Calculated properties

compound  method  result
amorphous Ti₀.₃₃(Si,Ge)0.67 contact to Si₀.₅Ge₀.₅ with B replacing Ge at film site 4 (neighbors: 4 Ti + 3 Si, sample 2)  HSE06 + SOC  segregation energy from the bulk -0.652 eV; shift of the electron barrier 0.0315 eV
Sb substituting for Si in the film (site 10, 4 Ti and 3 Si neighbors) of the amorphous Ti₀.₅₀Si₀.₅₀/Si contact (wide sample 10)  PET-MAD (a learned potential, unrelaxed)  segregation energy from the bulk -0.834 eV
Ga for Ge in the film (site 1, with 5 Ti and 1 Ge as neighbours) at a contact of amorphous Ti0.50(Si,Ge)0.50 on Si0.5Ge0.5, sample 13  r2SCAN meta-GGA  volume added by the dopant -1.95 Å³; energy left once the dopant is taken out 0.00030 eV; volume change left once the dopant is taken out, in size 0.12 Å³
Rh Σ11(113) GB + P_i (site 1) + H_i (site 2)  r2SCAN (on a learned potential's structure, coarse mesh)  segregation energy per defect -0.49 eV; boundary energy -0.809 J/m²